Within HISS, interstitial H in amorphous In-Ga-O with an In/Ga atomic ratio of 1/5 (180-atom sample no. 8) (remark: a learned potential made the glass; the activation energy is too high, to judge by measurements) is found to have a migration energy for long-range transport measured from the global-minimum site, charge state +1 of 1.26 eV.
an O vacancy in amorphous InGaZnO4 of low density (5.53 g/cm³) (mean over samples) was studied in HISS (remark: a learned potential made the glass; not checked against measurements), where its migration energy for long-range transport measured from the global-minimum site, charge state +2 equals 1.69 eV.
Within r2SCAN, oxygen vacancy in amorphous In–Ga–Zn–O (In:Ga:Zn = 3:1:1) (168-atom sample no. 1) (remark: a learned potential made the glass; not checked against measurements) is found to have a migration energy for long-range transport measured from the global-minimum site, charge state +2 of 1.37 eV.
interstitial H in amorphous In-Ga-O with an In/Ga atomic ratio of 3/1 (180-atom sample no. 3) was studied in HISS (remark: a learned potential made the glass; the activation energy is too high, to judge by measurements), where its migration energy for long-range transport measured from the global-minimum site, charge state +1 equals 1.43 eV.
Within HISS, an O vacancy in amorphous In-Ga oxide (In:Ga = 2:1) (180-atom sample no. 5) (remark: a learned potential made the glass; not checked against measurements; corrected for the glass's own relaxation) is found to have a migration energy for long-range transport measured from the global-minimum site, charge state +2 of 1.11 eV.
a-In-Ga-Zn-O (In:Ga:Zn = 1:1:2) containing an H_i defect (162-atom sample no. 5) was studied in DD-PBE0 (remark: a learned potential made the glass; the activation energy is too high, to judge by measurements), where its migration energy for long-range transport measured from the global-minimum site, charge state +1 equals 1.28 eV.
interstitial H in amorphous In-Ga oxide (In:Ga = 1:2) (mean over samples) was studied in HISS (remark: a learned potential made the glass; the activation energy is too high, to judge by measurements), where its migration energy for long-range transport measured from the global-minimum site, charge state +1 equals 1.53 eV.
an O vacancy in amorphous In-Ga-Zn oxide (In:Ga:Zn = 2:1:1) (171-atom sample no. 5) was studied in r2SCAN (remark: a learned potential made the glass; not checked against measurements), where its migration energy for long-range transport measured from the global-minimum site, charge state +2 equals 1.44 eV.